Simulation summary

We ran r²SCAN on Zn5CdSSe5 in Cm and found that its theoretical electronic band gap is 1.76 eV.
We ran r²SCAN+rVV10 on CdPb2TeO6 in Fm-3m and found that its theoretical electronic band gap is 2.51 eV.
When HfCaNa2Te4 in P2/m is calculated with HISS+SOC, the theoretical electronic band gap is 0.93 eV.
We ran HSE06 on MoNb2Sc in Immm and found that its density of states within about 0.2 eV of the Fermi energy is 1.022 states/eV per atom and its Fermi-surface average of v_F is 3.965 10⁵ m/s.